Calculated properties

formula & symmetry & system & method & result \\
\hline
ordered Ge$_{0.25}$Si$_{0.75}$ & P3m1 & +3% biaxial strain in the (0001) plane & GFN1-xTB (tight binding) & calculated band gap 0.37 eV \\
Al$_3$NPSb & Cm & +0.5% uniaxial strain along [100] & PBEsol & volume 18.4 Å³ per atom \\
ordered GaTe$_{0.5}$Se$_{0.5}$ & R3m & -2.25% biaxial strain in the (0001) plane & PBEsol+D3 & volume 26.1 Å³ per atom \\
Ti$_2$CN & P4/mmm & +1% biaxial strain in the (001) plane & MACE-MPA-0 (machine-learned potential) & volume 10.0 Å³ per atom \\
PbZrO2Se & P4/mmm & at 2.5 GPa & MACE-MPA-0 (machine-learned potential) & volume 19.3 Å³ per atom \\
ordered Ga$_{0.75}$Al$_{0.25}$Sb & Pmm2 & - & r2SCAN & hole mass (harmonic mean over directions) 0.120 m_e \\
Na$_3$SbS$_4$ (sodium thioantimonate) & I$\bar{4}$3m & -1% uniaxial strain along [111] & MACE-MPA-0+D3(BJ) (machine-learned potential) & energy relative to the unstrained cell 0.129 meV/atom; uniaxial stress, positive in tension -0.194 GPa \\
sinoite (disilicon dinitride oxide) & - & -1% uniaxial strain along [001] & GW (G₀W₀@PBE) & calculated smallest direct gap 7.160 eV \\